r²SCAN+rVV10 predicts that GaN(0001) with 75% of the surface Ga atoms terminated by NH2 and 25% by NH3, after adsorption of 5.7 HCl/nm² (1.05 nm² cell) (remark: a rebuilt layer, which a real surface needn't reach; the polar slab has an unscreened field) has a highest occupied state of the slab's upper half relative to the vacuum level of -6.16 eV and an E_CBM − E_vac for the slab's top half of -2.94 eV.

r²SCAN+rVV10 gives initially bare tetragonal SrTiO3(001), TiO2-ended, after adsorbing 0.8 HCl per nm² (1.21 nm² cell) a highest occupied state of the slab's upper half relative to the vacuum level of -6.37 eV and an E_CBM − E_vac for the slab's top half of -4.39 eV.

r²SCAN+rVV10 gives H-passivated 4H-SiC(000-1), one H on each outermost C, after 12.2 O per nm² have been taken up (0.98 nm² cell) (remark: a rebuilt layer, which a real surface needn't reach; on the hexagonally stacked one of this polytype's two terraces; this method missed its lab check on level shifts) a highest occupied state of the slab's upper half relative to the vacuum level of -4.41 eV and an E_CBM − E_vac for the slab's top half of -0.40 eV.